Simulation summary

Formula; Symmetry; System; Functional; Result
Pb2CuZr; P4/nmm, no. 129; -; PBEsol; "lattice constant a 4.313 Å; c lattice constant 9.095 Å; ρ 11.17 g/cm³; mean nearest-neighbour distance 2.865 Å"
ordered MoS1.5Se0.5; -; two-dimensional (2D) nanosheet; PBEsol; "lattice constant a 3.172 Å; cell parameter along the b axis 5.489 Å; mean nearest-neighbour distance 2.409 Å; vertical distance between the top and bottom atoms 3.272 Å"
W5Nb2; C2/m, no. 12; ε_[100] = -1%, uniaxial; PBEsol; "lattice constant a 9.445 Å; cell parameter along the b axis 4.517 Å; c lattice constant 5.291 Å; ρ 16.34 g/cm³; mean nearest-neighbour distance 2.722 Å; shortest center-to-vertex distance in the Nb coordination polyhedron 2.730 Å"
MoReTe4; P-6m2; -; rVV10; "lattice constant a 3.662 Å; c lattice constant 13.86 Å; ρ 8.175 g/cm³; mean nearest-neighbour distance 2.753 Å; shortest center-to-vertex distance in the Te coordination polyhedron 2.728 Å; distance from Te to its farthest first-shell neighbor 2.777 Å"